GGA-PBEsol predicts that monoclinic SrC$_{2}$N$_{2}$S$_{2}$ in C2/c (remark: doubtful) has an electron band mass of 1.59 mₑ.
GGA-PBE predicts that Ge3TiO8 in Cmmm has an electron band mass of 0.20 mₑ.
DFT-LDA predicts that cubic perovskite PbTiO$_{3}$ (at 12 GPa) has an electron band mass of 0.61 mₑ.
DFT-LDA gives trigonal CdBe$_{5}$Se$_{6}$ in P3m1 an electron band mass of 0.32 mₑ.
r²SCAN gives tetragonal Pb$_{2}$HfTiO$_{6}$ in P4/mmm (remark: doubtful) an electron band mass of 0.80 mₑ.
GGA-PBE gives ScInGa2O6 in R3 an electron band mass of 0.29 mₑ.
DFT-LDA gives rock-salt SrTe in Fm$\bar{3}$m (biaxially strained by -1.6% in the (001) plane) (remark: doubtful) an electron band mass of 0.31 mₑ.
GGA-PBE gives monoclinic BaSrTi$_{2}$O$_{6}$ in Pm an electron band mass of 0.76 mₑ.
GGA-PBE predicts that rhombohedral YIn$_{2}$AlO$_{6}$ in R3 (ε_[0001] = +0.8%, uniaxial) has an electron band mass of 0.29 mₑ.
PBE+D3(BJ) predicts that tetragonal Tl$_{2}$Na$_{2}$OBr$_{2}$ in I4/mmm has an electron band mass of 0.61 mₑ.
GGA-PBE predicts that trigonal HfZr$_{2}$Si$_{3}$C$_{6}$ in P31m (cell parameters taken from HfTi$_{2}$Si$_{3}$C$_{6}$) (remark: doubtful) has an electron band mass of 0.24 mₑ.
rev-vdW-DF2 gives CdGeSb2Se5 in P3m1 (+0.5% isotropic strain within the (0001) plane) (remark: doubtful: the gap is so narrow that the bands may be inverted) an electron band mass of 0.15 mₑ.